Ba2Sn3O8 in C2/m, (110) surface, 17.1 Å film by r2SCAN → electron affinity (EA) 2.52 eV
CoCl3, neutral Co vacancy in a sheet, 32-atom cell by HSE06 (remark: doubtful: the cell isn't fully relaxed) → electron affinity (EA) 7.37 eV